{"compound": "orthorhombic TiSi2", "space_group": "Fddd, orthorhombic", "system": "sulfur at an interstitial site, a further low-energy defect structure, host Si dislodged to an off-lattice position by S taking its site, 5 Ti and 6 Si around the S atom, which lies 0.04 Å from the closest ideal Si site", "method": "RPBE on rescaled r2SCAN geometries", "remark": "not checked against measurements; the lowest interstitial has a host atom off its site, which may take a high barrier to reach", "relative energy (above r2SCAN's most stable site, which has S next to 5 Ti and 4 Si, host Si displaced off the lattice sites; without zero-point energy) [eV]": 0.08}
{"compound": "tetragonal Ti2CN", "space_group": "I41/amd, tetragonal", "system": "chlorine at an interstitial site, another low site, Cl takes a site of N and pushes that atom out, Cl next to 6 Ti and 7 C and 4 N, one N atom moved from its own site to a site of C, host C displaced off the lattice sites, 0.03 Å from the nearest ideal N site", "method": "r2SCAN", "remark": "not checked against measurements; the lowest interstitial has a host atom off its site, which may take a high barrier to reach; the small cell strains the interstitial, raising its energy", "relative energy (above r2SCAN's most stable site, which has Cl next to 6 Ti and 8 N and 1 C, host C displaced off the lattice sites; without zero-point energy) [eV]": 0.10}
{"compound": "cubic TiC", "space_group": "Fm-3m, cubic", "system": "argon at an interstitial site, a further low-energy defect structure, host C dislodged to an off-lattice position by Ar taking its site, 6 Ti and 12 C around the Ar atom, which lies 0.04 Å from the closest ideal C site", "method": "RPBE on rescaled r2SCAN geometries", "remark": "not checked against measurements; the lowest interstitial has a host atom off its site, which may take a high barrier to reach", "relative energy (above r2SCAN's most stable site, which has Ar next to 6 Ti and 4 C, host C displaced off the lattice sites; without zero-point energy) [eV]": 0.10}